{"compound": "NdSBr", "space_group": "P21/c", "method": "r2SCAN+rVV10", "remark": "4f levels left out", "distance to the convex hull [meV/atom]": 0.0, "density [g/cc]": 5.06, "measured": "density = 5.1 g/cm³ (monoclinic, X-ray density)"}